Calculated properties

[r2SCAN-L] rhombohedral InAl5N4As2 (R3), boron substitutional on aluminum (site 2 of 3), substituted fraction x = 1/10: calculated largest Eg near the Fermi energy = 0.642 eV, calculated E_LUMO − E_HOMO = 0.642 eV
[PBEsol+DMFT] tetragonal HfNiSi2 (P4/nmm): highest long-lived on-site d-electron moment in the paramagnetic (PM) phase = 0.085 μ_B, largest unscreened (instantaneous) d-shell local moment = 0.990 μ_B, quasiparticle mass renormalisation = 1.145
[r²SCAN] SrMg2I6, bromine substitutional on iodine (next to 2 Mg and 1 Sr) in a sheet, substituted fraction x = 1/18: valence band maximum below the vacuum level = 6.84 eV
[GGA-PBEsol] Ca2AgCu2 (C2/c), (010) surface, 8.4 Å film: calculated electronic band gap = 0.00 eV
[GGA-PBEsol] monoclinic FeNi4Al (C2/m), (100) surface plane, thickness t = 3.8 Å: specific surface energy = 2.66 J/m^2
[GGA-PBEsol] cubic RuFeRhGa (F-43m), (110) surface plane, thickness t = 4.2 Å: electronic density of states near the Fermi level (within about 0.2 eV) = 1.227 states/eV per atom, spin polarisation near the Fermi level = 18.05 %, maximum spin magnetic moment on a single atom = 2.842 μ_B
[HISS] monoclinic Ti6C5O (C2/m): electronic density of states near the Fermi level (within about 0.4 eV) = 0.199 states/eV per atom
[SCAN+rVV10] Ti2MnIr2CuGa2 (P-4m2), neutral Ti-on-Cu antisite, 32-atom cell, from the pure elements (remark: doubtful: it includes the strain energy of another functional's geometry): defect formation enthalpy ΔHf = -0.12 eV
[HSE] rhombohedral CaGa2As2O7 (R32): lattice constant a = 5.191 Å, c = 23.73 Å, density = 3.969 g/cm³, mean NN distance = 1.839 Å, average distance from As to its 3 nearest neighbors = 1.789 Å
[GGA-PBEsol] monoclinic BaSrNH (Cm): cell volume per atom = 20.4 Å³ per atom
[r2SCAN+SOC] hexagonal TaWIr6 (P-6m2), neutral hydrogen interstitial defect, 24-atom supercell, referenced to the pure elements (remark: doubtful: it includes the strain energy of another functional's geometry): defect formation enthalpy ΔHf = 0.98 eV
[MACE-MPA-0 (machine-learned potential)] trigonal Ba3FeSb2O6 (P-3m1), (10-10) surface plane, thickness t = 5.0 Å (remark: not the ground state): specific surface energy = 0.67 J/m^2
[PET-OMAD-S (machine-learned potential)] rhombohedral In4Al2P3Sb3 (R3): elastic Debye temperature θD = 233.0 K
[GGA-PBEsol] monoclinic Zr2Ta3Si4 (P2_1/c), (010) surface plane, thickness t = 3.4 Å: work function = 4.08 eV
[DFT-LDA] orthorhombic Cd3ZnSe2Te2 (Pmm2), indium substitutional on cadmium (site 1 of 3), substituted fraction x = 1/12: calculated E_LUMO − E_HOMO = 0.000 eV
[r²SCAN] hexagonal TiGa6 (P6_3/mmc), scandium substitutional on titanium, substituted fraction x = 1/6: lattice constant a = 5.554 Å, c = 8.980 Å, average distance from the dopant site to its 12 nearest neighbors = 2.796 Å, volume change per atom = 1.153 %
[GGA-PBEsol] orthorhombic SrHN (Cmcm), (001) surface plane, thickness t = 8.1 Å: valence band maximum below the vacuum level = 2.60 eV
[optPBE-vdW] orthorhombic Pd3S (Cmcm), tellurium substitutional on sulfur, 25% Te substitution: electronic density of states near the Fermi level (within about 0.4 eV) = 0.639 states/eV per atom
[MACE-MPA-0 (machine-learned potential)] Sr3InO (Pm-3m), Sn substituting for In, 1 in 7: energy of substitution = -0.98 eV
[GGA-PBEsol] tetragonal Y2Ge3N4O3 (P-42_1m), (100) surface plane, thickness t = 11.7 Å: valence band maximum below the vacuum level = 5.44 eV
[HSE] tetragonal In6GaAs7 (I-4m2), neutral vacancy on the arsenic sublattice (site 2 of 4), 28-atom supercell, referenced to the pure elements (remark: doubtful: it includes the strain energy of another functional's geometry): defect formation enthalpy ΔHf = 2.94 eV
[r2SCAN+D3(BJ)] triclinic Hf4S4SeTe3 (P1), antimony substitutional on tellurium (site 3 of 3), substituted fraction x = 1/6: energy of substitution = 1.49 eV
[PBEsol+SOC] hexagonal BeLa3CrS7 (P6_3), neutral vacancy on the sulfur sublattice (site 1 of 3), periodic cell with 24 atoms (remark: not the ground state): net spin magnetisation per cell = 7.989 μ_B, maximum spin magnetic moment on a single atom = 3.420 μ_B, maximum absolute m_orb over all atomic sites = 0.010 μ_B
[r²SCAN] tetragonal Ag5Ga4 (I4/mmm), (100) surface plane, thickness t = 9.9 Å (remark: doubtful): electronic density of states near the Fermi level (within about 0.2 eV) = 0.275 states/eV per atom
[PET-OMAD-S (machine-learned potential)] trigonal TaNb2SiC4 (P3m1), boron substitutional on carbon (next to 3 Nb and 1 Si), substituted fraction x = 1/16: energy of substitution = 1.01 eV
[RS-DDH] trigonal HfZr2SnSe8 (P-3m1): calculated largest Eg near the Fermi energy = 0.891 eV, calculated E_LUMO − E_HOMO = 0.891 eV
[r²SCAN] tetragonal Ti2RuPtBi2 (I-42d): directionally averaged hole effective mass (harmonic mean) = 0.479 m₀
[TM] RhNbO4, thin (001)-oriented layer, roughly 13 angstroms thick, using the ordered phase's crystallographic axes: calculated electronic band gap = 0.37 eV
[TM] trigonal Ti3IrRhIn3 (P3), platinum substitutional on rhodium, substituted fraction x = 1/6 (remark: doubtful: it includes the strain energy of another functional's geometry): energy of substitution = -0.23 eV
[MGGAC] HfP2O6F2 (P-3m1) (remark: doubtful): directionally averaged hole effective mass (harmonic mean) = 2.233 m₀
[rev-vdW-DF2] orthorhombic TaMoSe4 (Pmma), sulfur substitutional on selenium (next to 2 Mo and 1 Ta), substituted fraction x = 1/16: electronic density of states near the Fermi level (within about 0.4 eV) = 0.554 states/eV per atom
[PET-OMat-S (machine-learned potential)] rhombohedral Ca4HfNb3N8 (R-3m): enthalpy of formation = -1.30 eV/atom